Computed values

[r2SCAN+rVV10] surface-hydroxylated m-HfO2(-111) (2.3 OH_t and 2.3 OH_br per nm²), Al atom (bonded to 2 C and Cl, and to O of the surface) of intact adsorbed AlMe2Cl, adsorbate coverage of 0.76 per nm²: minimum Al–C bond length = 1.95 angstrom, distance from Al to its farthest bonded C neighbor = 1.98 angstrom, interatomic distance between bonded Al and Cl atoms = 2.27 angstrom, Al–O bond length to the surface = 1.82 angstrom, vertical offset Δz from the highest non-H atom of the pre-adsorption surface = 1.3 angstrom
[r2SCAN] Ir, substitutional Cr atom (Cr(Ir)) (remark: the same calculation in PBEsol missed its lab check): triply degenerate eigenvalue of the elastic dipole tensor (> 0 for dilatation of the crystal) = -3.6 eV
[r2SCAN+rVV10] S vacancy with added 2 F near the interface of amorphous SiO2 on monolayer MoS2, 1.5 Å from interface 1 in monolayer MoS2 (remark: one site in one model; a nearby site is lower; a lower state of another sort isn't counted; includes a wider rearrangement of the stack; not checked against measurements): binding energy against dissociation into 2 free F atoms (positive = bound), with charge -2 conserved = 8.14 eV
[LAK on r2SCAN geometries] low-density amorphous InGaZnO4 (5.53 g/cm³), H atom (neighbours In at 1.69 Å (which has 3 O); nearest O at 2.50 and 2.67 Å) at an O vacancy holding one H (charge -1; as H on metal; the missing O was bonded to 2 In and 1 Zn; nearest metals Zn at 1.7 Å, In at 1.7 Å, In at 2.3 Å, Zn at 3.2 Å and In at 3.3 Å) (remark: such values missed their lab check, which had only other elements; a learned potential made the glass; metals trap two of the electrons, and in HSE06 such forms are almost never as stable as charge +1): NQCC C_Q for ²H = 0.072 MHz, electric field gradient asymmetry parameter = 0.04
[scalar-relativistic MP2] Ti–W pair (neutral atoms, isolated), collision: head-on, energy: CM frame, electronic state: lowest found (remark: not checked against measurements; lacks spin-orbit coupling, which matters here; far from CCSD(T), as second order isn't enough): minimum approach distance at an energy of 1 eV = 1.499 angstrom, minimum approach distance at an energy of 3 eV = 1.463 angstrom, minimum approach distance at an energy of 10 eV = 1.377 angstrom, minimum approach distance at an energy of 30 eV = 1.240 angstrom
[scalar-relativistic Hartree-Fock] Ne–Pb pair (neutral atoms, isolated), collision: head-on, energy: CM frame, electronic state: lowest found (remark: not checked against measurements): minimum approach distance at an energy of 300 eV = 0.772 angstrom, minimum approach distance at an energy of 1000 eV = 0.541 angstrom, minimum approach distance at an energy of 3000 eV = 0.369 angstrom
[ωB97M-V//PBE0-D3(BJ)] gas-phase reaction Zn(C2H5)(hfac) → Zn(C2H5) + hfac, hfac: hexafluoroacetylacetonate (remark: not checked against measurements): ΔH_r(T = 298 K) = 428.7 kJ mol⁻¹
[ωB97X-D3(BJ)] gas-phase reaction NH3 + SiH(NH2)3 → H2 + Si(NH2)4, second reactant: a molecular model of a hydride on nitride; surface modeled: silicon nitride: change in entropy from reactants to products at 298 K and 1 bar = -49.9 J/(mol K), ΣZPE(products) − ΣZPE(reactants) = -14.4 kJ mol⁻¹
[PBE0-D3(BJ)] gas-phase reaction RuF5 + SiH4 → RuHF4 + SiH3F (remark: not checked against measurements; the reactants first form a complex; oxidative addition wasn't searched): one-step enthalpic barrier at 298 K, measured from the isolated reactants = -49.2 kJ mol⁻¹, entropy change from separated reactants to the transition state of one step (298 K, 1 bar) = -145 J/(mol K)
[r2SCAN ΔSCF on r2SCAN+rVV10 geometries] hydroxylated α-Al2O3(0001), with 15.3 bridging OH per nm², C atom (in C3H8HfN; bonded to 3 H and N) of the adsorbed product of the step O-H* + (O)2Hf(NEtMe)2* → (O)3Hf(NEtMe)* + HNEtMe (earlier: Hf(NEtMe)4 binds at O-H and loses NEtMe as HNEtMe, then the grafted group loses NEtMe as HNEtMe to another O-H), coverage 0.73 per nm² (remark: not checked against measurements; the product may have lower forms): carbon 1s core-level shift (CLS) from the C site with 3 H and one N as nearest neighbours in an isolated Hf(NEtMe)4 molecule = -0.93 eV, initial-state C 1s CLS (ref. C bound to 3 H and N in TEMAH gas) = -0.44 eV, final-state contribution to the C 1s core-level shift relative to C bonded to 3 H and N in gas-phase Hf(NEtMe)4 = -0.49 eV
[r2SCAN-D4//ωB97X-D3(BJ)] product complex of the gas-phase reaction Al(CH3CH(CH3)O)(CH3)2 + Si(NH2)4 → Al(CH3CH(CH3)O)(CH3)(NH2) + Si(CH3)(NH2)3, singlet; second reactant: a molecular model of an amino group; surface modeled: silicon nitride (remark: not checked against measurements): H_rel (298 K, separated reactants as zero) = -133.7 kJ mol⁻¹
[CCSD(T)//PBE0-D3(BJ)] gas-phase reaction [AlH2(SMe)]2 → 2 AlH2(SMe) (remark: not checked against measurements): ΔH_diss at 298 K = 179.8 kJ mol⁻¹